chalcopyrite lithium indium ditelluride [I-42d]
functional: PET-OMat-S (machine-learned potential)
shear modulus (Hill average): 8.83 GPa
Young's modulus (Hill average): 23.44 GPa
elastic constant C11: 28.24 GPa
elastic constant C12: 17.72 GPa
elastic constant C13: 19.94 GPa
elastic constant C33: 34.06 GPa

InGa4ScN6 [Cm]
functional: GFN1-xTB (tight binding)
shear modulus (Hill average): 36.12 GPa
Young's modulus (Hill average): 96.59 GPa
Poisson's ratio (Hill average): 0.337
longitudinal speed of sound in a polycrystal: 5.059 km/s
transverse speed of sound in a polycrystal: 2.509 km/s
elastic Debye temperature: 360.2 K

LaYO3 [P3m1]
functional: PBE
shear modulus (Hill average): 30.77 GPa
Young's modulus (Hill average): 85.08 GPa
elastic constant C11: 206.1 GPa
elastic constant C12: 131.1 GPa
elastic constant C13: 78.98 GPa

MoW2N3 [Amm2]
functional: MACE-MPA-0 (machine-learned potential)
shear modulus (Hill average): 213.0 GPa
Young's modulus (Hill average): 552.8 GPa